Simulation summary

Compound & System & Theory & Remark & Hf-C distance (breaking bond) [Å] & Hf-C Mayer bond order (breaking bond) & Si-Si distance (breaking bond) [Å] & Si-Si Mayer bond order (breaking bond) & Hf-Si distance (forming bond) [Å] & Hf-Si Mayer bond order (forming bond) \\
\hline
the transition state of the gas-phase reaction Hf(CH3)2Cp2 + Si(OH)3(Si(OH)3) → Hf(Si(OH)3)(CH3)2Cp + Si(OH)3(cyclo[CHCHCHCHCH]) & singlet path; second reactant: a molecular model of an oxygen vacancy, which is an Si-Si bond; surface modeled: silica & ωB97X-D3(BJ) & another of the model's groups binds in the highest saddle, which may lie too low & 3.16 & 0.24 & 2.32 & 0.83 & 3.11 & 0.06 \\